First-principles data

Within transition-state theory on r2SCAN+rVV10 (no better than guessing on published processes), the initial uptake of bis(tert-butylimido)bis(dimethylamido)molybdenum with no inhibitor on clean Mo(110) vs. a-Si₃N₄ bearing 4.3 NH₂/nm² and 4.3 NH/nm² (precursor partial pressure 10 Pa) (remark: this method missed its lab check on sticking probabilities; first steps on ideal surfaces, not a film's selectivity; one patch of a glass that a learned potential made; the slab has a lower form; this approach missed its lab check on selectivity; uptake on Mo(110) may be too high) is found to have a log10 of the ratio of the uptake rate on Mo(110) to that on Si₃N₄ at 150 °C of 4.6, a log10 of the ratio of the uptake rate on Mo(110) to that on Si₃N₄ at 250 °C of 5.5 and a log10 of the ratio of the uptake rate on Mo(110) to that on Si₃N₄ at 350 °C of 6.0.